With r2SCAN, we obtain for an added molybdenum atom in sp²-hybridized amorphous BN (q = +2 e, Fermi level in mid-gap, arithmetic mean over the global-minimum sites of the cells) (remark: not checked against measurements; the glass is a bond-switching model; the glass settled further in some cells) a solution energy relative to bulk Mo of 3.16 eV and a solution energy with a gas-phase Mo atom as reference of -2.45 eV.

With r²SCAN+rVV10, we obtain for one H2 molecule in amorphous phase of CaMgSi₂O₆ (lowest-energy interstitial site of one cell, centre 2.13 Å from the nearest pristine host atom, shortest contact with the host H···O 2.17 Å) (remark: not checked against measurements; a learned potential made the glass; bonds of the glass change) a solution energy (relative to the free gas, negative if bound) of 0.00 eV and a change in zero-point energy on dissolution of 0.15 eV.